DFT results

GFN1-xTB (tight binding) run on gallium(III) nitride, under uniaxial strain of -1% in the [11-20] direction finished: strain energy per atom = 0.595 meV per atom, σ_uniaxial (tensile > 0) = -1.476 GPa
GFN1-xTB (tight binding) run on Pb6SSe2Te3 (#5), ε_biax = +2.4% in the (100) plane, all other strains zero finished: strain energy per atom = 14.53 meV per atom, mean in-plane normal stress in the tension-positive convention = 2.989 GPa